Calculated properties

Within r2SCAN meta-GGA, Th₂VS₅ (thorium vanadium sulfide) (C2/c, no. 15) is found to have a shear elastic modulus of 42 GPa and a Young's modulus E of 109 GPa. Within r2SCAN meta-GGA, TiRePdAl intermetallic (F4̄3m, no. 216) is found to have a shear elastic modulus of 106 GPa and a Young's modulus E of 271 GPa. Within r2SCAN meta-GGA, Hf₄Ta₂N₅ (hafnium tantalum nitride) (R3̄m, no. 166) is found to have a shear elastic modulus of 136.1 GPa and a Young's modulus E of 352 GPa. ScPt₄Al intermetallic (P4/mmm, no. 123) was studied in r2SCAN meta-GGA, where its shear elastic modulus equals 93 GPa and its Young's modulus E equals 243 GPa.